First-principles data

CdZnGaAl2 [I4mm] | HSE06 | density of states N(E) averaged over approximately E_F ± 0.2 eV 0.216 states/eV per atom
Ba2Sb2Se5 [P21/c] | PBEsol | atomic volume 31.0 Å³/atom